DFT results

* zinc-blende GaSb (F-43m), Au on Ga's site: r2SCAN+rVV10 Q_Bader(Au), q = -1 -0.64 e, Q_Bader(Au), q = -2 -0.68 e
* Ge4Se3S (P-1), Au on Ge's site, an ordered alloy, on the 2i site with 1 S + 2 Se neighbours at a mean 2.53 Å: r2SCAN+rVV10 Q_Bader(Au), q = 0 0.10 e, Q_Bader(Au), q = -1 0.02 e, Q_Bader(Au), q = -3 -0.31 e